Calculated properties

- freestanding (100) film of cubic-phase CeO2 (fluorite, space group Fm-3m) with a thickness of 6 cation layers, adsorbate: O as peroxide, atoms added per face per cell: 1, cell area: 29 Å²: r2SCAN+rVV10 (remark: not checked against measurements; rough) energy of an S = 1 state with respect to the S = 0 state 1.8 eV